Computed values

1. GeSb2S2Te2 (R3m): r²SCAN0 calculated smallest direct gap 0.445 eV
2. HfZr2Se6 (R-3): r²SCAN+D3(BJ) energy of formation -1.6 eV/atom
3. Mg2NiO3 (Immm): PBEsol energy of formation -2.1 eV/atom
4. TaNbMoRh (F-43m): HSE06 density of states within about 0.2 eV of the Fermi level 0.793 states/eV per atom, mean Fermi velocity 4.021 10⁵ m/s
5. Hf2HgI2Br2 (C2/m): PBEsol shear modulus (Hill average) 10.15 GPa, Young's modulus (Hill average) 25.26 GPa, Poisson's ratio (Hill average) 0.244, longitudinal speed of sound in a polycrystal 1.998 km/s, transverse speed of sound in a polycrystal 1.162 km/s
6. W4Rh (I4/m): r²SCAN+SOC calculated band gap 0.0 eV
7. CrSe2 (Pa-3): HSE06 density of states within about 0.4 eV of the Fermi level 0.239 states/eV per atom, spin polarisation near the Fermi level 57.44 %, largest spin moment on one atom 2.980 μB
8. ordered Sn0.5Ge0.2Si0.3 (R3m), at 1 GPa: PET-MAD-S 1.6 (machine-learned potential) lowest optical phonon at the zone centre (negative if imaginary) 28.45 cm⁻¹